| crystal | symmetry | method | lowest q = 0 optical phonon frequency ν<sub>opt</sub> (minus sign if imaginary) [cm^-1] | electron-phonon interaction constant lambda | electron mean free path (EMFP) at 300 K [nm] |
|---|---|---|---|---|---|
| MgHfNi<sub>4</sub> | #216 | PBEsol | 114.6 | 0.272 | 5.781 |